[DFT-PBEsol] FeCoB2 (space group P21/m, monoclinic), shear strain of +3.6% between the [100] and [010] directions: net moment = 0.25 μB/atom
[DFT-PBEsol] RuWO5 (space group I4mm), +0.75% shear strain between [100] and [001]: net moment = 0.13 μB/atom
[DFT-PBE] CoF2 (space group P42/mnm), -3.6% biaxial strain in the (001) plane, other dimensions held: net moment = 0.00 μB/atom
[DFT-PBE] Mn3Pd2BiSb (space group Fd-3m): net moment = 0.00 μB/atom